- carbonyl sulfide (COS) (R3m): r2SCAN+rVV10 direction-averaged hole mass mh (harmonic mean) 3.402 m_e
- Ca3 Fe1 Nb2 O9 (P-3m1), under 6 GPa pressure: GGA-PBEsol (remark: doubtful: the run may have ended in a false, metastable or unconverged electronic or spin state) density of states within about 0.4 eV of the Fermi energy 0.176 states/eV per atom, DOS spin polarization near EF -59.26 %, largest on-site spin moment 3.537 Bohr magnetons
- Ag1 Cu4 Ga2 Li1 S8 (Amm2): GGA-PBEsol mean atomic volume 18.5 Å³/atom
- Cr1 N3 Ti2 (I4/mmm), -2.25% biaxial strain in (001), no Poisson relaxation: HSE06 largest on-site spin moment 2.357 Bohr magnetons
- Co1 Mo5 W2 (Pmmm): GGA-PBEsol lowest optical phonon frequency at Γ (imaginary shown as negative) 87.48 cm⁻¹
- Fe11 Mn1 Pd2 Pt2 (Amm2): GGA-PBEsol unit-cell parameter a 3.810 angstrom, cell parameter along the b axis 14.91 angstrom, cell length c 7.030 angstrom, volumetric mass density 10.58 g/cm^3, ⟨dNN⟩ 2.534 angstrom, minimum distance from Pd to its nearest neighbors 2.555 angstrom
- calcite-type FeBO3 (R-3c): r2SCAN+rVV10 net magnetization 0.00 μ_B/atom
- Hf1 Pt1 S3 Te1 (P3m1), uniaxial ε_[0001] = +4.5%, ε⊥ = 0: MN15-L absorption edge at α = 10 μm⁻¹ 1.529 eV, reflectance (589 nm) 35.12 %, refractive index n (λ = 589 nm) 3.286, optical extinction coefficient at a wavelength of 589 nm 1.374, refractive index n (λ = 193 nm) 2.295, optical extinction coefficient at a wavelength of 193 nm 1.642